We ran r2SCAN+rVV10 on a shorted capacitor of polar (Pca21) Hf0.5Zr0.5O2 (001) between Ti-ended TiN(111) electrodes (8 cation planes thick, ordered alloy, rock-salt TiN strained to fit the film, abrupt single-domain model, polarization counted from cubic fluorite, with Al in place of the metal of the electrode's first plane at its top interface, polarized away from the top interface, planes counted from the interface that the polarization points away from) (remark: not checked against measurements; the film became distorted at an interface) and found that its out-of-plane polar cation–anion displacement δz in cation plane 2 is 0.26 Å, its out-of-plane polar cation–anion displacement δz in cation plane 3 is 0.27 Å, its out-of-plane polar cation–anion displacement δz in cation plane 4 is 0.27 Å, its out-of-plane polar cation–anion displacement δz in cation plane 5 is 0.27 Å, its out-of-plane polar cation–anion displacement δz in cation plane 6 is 0.27 Å and its out-of-plane polar cation–anion displacement δz in cation plane 7 is 0.18 Å.